FeNiPt2 (P4/mmm, #123), +2% uniaxial deformation along [001] by DFT (PBEsol) => ⟨vF⟩ 3.430 10⁵ m/s, spin polarization near EF -54.15 %, maximum local spin moment 3.114 μ_B, E_strain 3.017 meV/atom, axial stress under uniaxial loading (tensile positive) 3.893 GPa
CMo (P63/mmc, #194), constrained to the MoN lattice by optB88-vdW => DOS within ~0.2 eV of EF 0.328 states/eV per atom, ⟨vF⟩ 4.373 10⁵ m/s
C2Ca3Sn2Zr3 (P-4m2, #115) by PET-MAD-S 1.6 (machine-learned potential) (remark: without LO-TO splitting) => highest-frequency Γ mode without LO–TO splitting 602 cm^-1
Li2Se7SrTa2 (I4/mmm, #139), constrained to the Li2SrTa2S7 lattice by r2SCAN meta-GGA => DOS within ~0.4 eV of EF 0.162 states/eV per atom
AlNTi3 (Pm-3m, #221), +3% uniaxial deformation along [110] by DFT (PBEsol) (remark: without LO-TO splitting) => highest-frequency Γ mode without LO–TO splitting 680 cm^-1
STe5Zn6 (P-4m2, #115) by DFT-LDA => theoretical lowest direct band-gap energy E_dir 0.922 eV
Cu3Au-type PbPt3 by SevenNet-l3i5 (machine-learned potential) => longitudinal sound speed in the polycrystalline material 3.449 km/s, vt (polycrystal) 1.438 km/s, θD from elastic constants 186.0 K
O6RuSr2Zr (I4/m, #87) by LAK => net spin moment 0.20 Bohr magnetons per atom
Sn2SiS6, sheet by DFT (PBE) => ionisation energy 6.62 eV
BaNb2O6Pb (P4/mmm, #123) by MACE-MPA-0 (machine-learned potential) => bulk modulus K 167 GPa
WMo7N8 (P2/m) by SevenNet-0 (machine-learned potential) => bulk modulus K 338 GPa
O5Ta2 (Pmmn, #59), -3% uniaxial deformation along [001] by DFT (PBEsol) => direction-averaged hole mass mh (harmonic mean) 1.872 m_0, E_strain 28.11 meV/atom, axial stress under uniaxial loading (tensile positive) -20.39 GPa